First-principles data

Mg₂PtPd (Cmmm), Au atom occupying a Pt lattice site, 1-in-8 replacement | r²SCAN | N(E) within ~0.4 eV of EF: 0.254 states/eV per atom
Ti3TaGa2C2 (P3m1) | r2SCAN+SOC | N(E) within ~0.4 eV of EF: 0.335 states/eV per atom
SnGe7 (C2/m), neutral Ge interstitial, 32-atom cell | r²SCAN | N(E) within ~0.4 eV of EF: 0.132 states/eV per atom
Y₃Pd₁₂Bi (P4/mmm), neutral Y interstitial, cell size N_atoms = 32 | HISS | N(E) within ~0.4 eV of EF: 0.199 states/eV per atom
TiPd14Sn (P4/mmm), neutral Pd vacancy (site 2 of 5), 32-atom cell | HISS | N(E) within ~0.4 eV of EF: 0.578 states/eV per atom
CrRu2Co (P4/mmm), neutral B interstitial, 32-atom cell | r²SCAN (remark: doubtful) | N(E) within ~0.4 eV of EF: 0.953 states/eV per atom | spin polarization ratio near the Fermi energy: -19.78 % | cell spin magnetic moment: 2.125 Bohr magnetons | largest atomic spin magnetic moment: 2.543 Bohr magnetons
CaFe₂Si₂ (I4/mmm), neutral Fe-site vacancy, cell size N_atoms = 25 | LDA | N(E) within ~0.4 eV of EF: 0.849 states/eV per atom | spin polarization ratio near the Fermi energy: -34.80 % | cell spin magnetic moment: 11.91 Bohr magnetons | largest atomic spin magnetic moment: 1.484 Bohr magnetons
Nb₂W₅Mo₅ (C2/m), Re atom occupying a W lattice site (next to 3 Mo, 2 Nb and 3 W), 20% Re-doped | rev-vdW-DF2 | N(E) within ~0.4 eV of EF: 0.534 states/eV per atom
LaIrAl (Pnma) | r2SCAN+SOC | N(E) within ~0.4 eV of EF: 0.566 states/eV per atom
SnSi3 (P3m1), As substituting for Sn (site 2 of 2), 1 in 8 | r2SCAN+SOC | N(E) within ~0.4 eV of EF: 0.152 states/eV per atom
TiPdSi (P6̄2m), Mn atom occupying a Ti lattice site, 1-in-9 replacement | GGA-PBEsol | N(E) within ~0.4 eV of EF: 0.651 states/eV per atom | spin polarization ratio near the Fermi energy: 3.81 % | cell spin magnetic moment: 2.641 Bohr magnetons | largest atomic spin magnetic moment: 3.133 Bohr magnetons
HfSi2 (C2/c) | optB88-vdW | N(E) within ~0.4 eV of EF: 0.267 states/eV per atom
TiV₃ (Fm3̄m), Mg atom occupying a Ti lattice site, 1-in-8 replacement | AM05 | N(E) within ~0.4 eV of EF: 1.721 states/eV per atom
TiNbMo₂Al₁₂ (I4/mmm) | HISS | N(E) within ~0.4 eV of EF: 0.215 states/eV per atom
TiW₂NbO₈ (Cmm2) | r²SCAN | N(E) within ~0.4 eV of EF: 0.315 states/eV per atom
InGaS₂ (I4/mcm), neutral S-site vacancy, cell size N_atoms = 32 | r²SCAN | N(E) within ~0.4 eV of EF: 0.088 states/eV per atom
Ti₄WRu₃ (P4/mmm), Ta atom occupying a Ti lattice site (8-fold site), 1-in-16 replacement | HISS | N(E) within ~0.4 eV of EF: 0.339 states/eV per atom
Ge₆Si₃C (I4̄m2), Sn atom occupying a C lattice site, 1-in-5 replacement | LDA | N(E) within ~0.4 eV of EF: 0.056 states/eV per atom
Zr₂VMnGe₂ (P4̄m2), Fe atom occupying a Mn lattice site, 1-in-4 replacement | r2SCAN+rVV10 (remark: doubtful) | N(E) within ~0.4 eV of EF: 0.526 states/eV per atom | spin polarization ratio near the Fermi energy: -1.82 % | cell spin magnetic moment: 4.955 Bohr magnetons | largest atomic spin magnetic moment: 3.334 Bohr magnetons
SrAgCu (I-4m2) | HSE | N(E) within ~0.4 eV of EF: 0.362 states/eV per atom
V₃Mo₃B₄ (C2) | rMS-RPBEl | N(E) within ~0.4 eV of EF: 0.428 states/eV per atom
Co₂Pt₃Ni (P3̄), neutral Co on the Ni site, cell size N_atoms = 36 | r²SCAN | N(E) within ~0.4 eV of EF: 0.897 states/eV per atom | spin polarization ratio near the Fermi energy: -58.06 % | cell spin magnetic moment: 35.76 Bohr magnetons | largest atomic spin magnetic moment: 2.089 Bohr magnetons
Mn₂CoIn (F4̄3m), neutral Mn-site vacancy (next to 4 Co and 4 Mn), cell size N_atoms = 32 | r²SCAN (remark: doubtful: the run may have ended in a false, metastable or unconverged electronic or spin state) | N(E) within ~0.4 eV of EF: 0.710 states/eV per atom | spin polarization ratio near the Fermi energy: -28.28 % | cell spin magnetic moment: 14.14 Bohr magnetons | largest atomic spin magnetic moment: 4.073 Bohr magnetons
HfZr₂Pd (P4/mmm) | SOGGA | N(E) within ~0.4 eV of EF: 0.953 states/eV per atom